HSE06-D3(BJ)//r2SCAN+rVV10 predicts that the reaction O-Zr(NEtMe)2(OH)* + H2O → O-Zr(NEtMe)(OH)2* + HNEtMe (co-reactant's ligand exchange; following O-H* + Zr(NEtMe)4 → O-Zr(NEtMe)3* + HNEtMe and then O-Zr(NEtMe)3* + H2O → O-Zr(NEtMe)2(OH)* + HNEtMe; the grafted Zr is bonded to one O and one OH of the surface) on (101)-oriented alpha-cristobalite SiO2 with a silanol number of 4.9 OH/nm2 (all single silanols) (1.63 nm² cell) has a lowest unoccupied orbital energy of the slab on the vacuum scale after the step, once any gaseous product has left of -1.09 eV.